Simulation summary

Compound & Space group & Case & Theory & Remark & E_vac − EF [eV] \\
\hline
Ta2VC3 & Immm & (001) surface, 18.5 Å film & r2SCAN & - & 4.00 \\
cobalt (Co) & - & thin (110)-oriented layer, ~9 Å thick, outermost Co replaced by Cu & PBEsol & - & 4.66 \\
NbW & Cmmm & (010)-oriented surface, 13.5 Å slab & r2SCAN+SOC & - & 4.66 \\
nickel monoaluminide (NiAl) & - & thin (110)-oriented layer, ~14 Å thick, outermost Al replaced by Fe & vdW-DF-C09 & - & 4.51 \\
NbMo5 & - & (100) film, about 8 Å thick ({111} on the underlying cubic axes), with Ta for the outermost Mo & r2SCAN+SOC & - & 3.79 \\
ZrTiGe2Si2 & F222 & (110) surface, 4.3 Å film & r2SCAN+rVV10 & - & 4.35 \\
SnBiSbSe4 & - & point defect Ge(Bi) in a sheet, 1 out of 4 & SCAN & doubtful & 5.52 \\
rammelsbergite (nickel diarsenide) & Pnnm & (010)-oriented surface, 14.4 Å slab & PBEsol & - & 4.88 \\